First-principles data

tellurium (Te), (0001)-oriented film, ca. 14 Å thick, outermost tellurium exchanged for sulfur by DFT-HSE06 (remark: doubtful: this k-mesh is coarse for a metal) => workfunction 5.87 eV